First-principles data

Ba2SrSb2 [P-3m1] was studied in r2SCAN, where its computed smallest direct gap equals 1.006 eV.
rhombohedral C3H12AlN [R3m, no. 160] was studied in HISS, where its computed smallest direct gap equals 7.401 eV.
orthorhombic CaSe2 (calcium selenide) [Pnnm, no. 58] was studied in CAM-B3LYP, where its computed smallest direct gap equals 5.466 eV.
cubic Rb2LiAsF6 [Fm-3m, no. 225] (-2.4% uniaxial strain along [001]) was studied in M06-SX, where its computed smallest direct gap equals 6.917 eV.
trigonal ordered GeZnSe0.5Te1.5 [P3m1, no. 156] was studied in LDA (remark: doubtful: the gap is so narrow that the bands may be crossed or inverted), where its computed smallest direct gap equals 0.018 eV.
monoclinic CuGaTeS [Cc, no. 9] (-1% biaxial strain in the (001) plane) was studied in B3PW91, where its computed smallest direct gap equals 1.957 eV.
monoclinic HgPbZnCdS4 [Cm, no. 8] was studied in DD-RSH-CAM, where its computed smallest direct gap equals 2.523 eV.
In6WO12 [R-3] (+0.8% biaxial strain in the (10-10) plane) was studied in DD-RSH-CAM, where its computed smallest direct gap equals 4.461 eV.
monoclinic PbSn4O9 (lead tin oxide) [C2, no. 5] was studied in GW (G0W0@HSE06), where its computed smallest direct gap equals 4.980 eV.
Within revM11, monoclinic C2H6Cd [P21/c, no. 14] is found to have a computed smallest direct gap of 10.11 eV.
Within HSE06, tetragonal Zn2B2SiO7 [P-421m, no. 113] is found to have a computed smallest direct gap of 5.616 eV.
Within HSE06+D3(BJ), hexagonal moly disulfide (MoS2) [P-6m2, no. 187] is found to have a computed smallest direct gap of 2.171 eV and a median of the optical transition energies of 4.715 eV.